Within r2SCAN+U, cubic MnO3Pb is found to have a permittivity at 633 nm (ε1) of 3.0 and a permittivity at 633 nm (ε2) of 2.6.
AgO5Se2 in Pbcn, no. 60 was studied in r²SCAN, where its magnetic moment equals 0.00 μB per atom.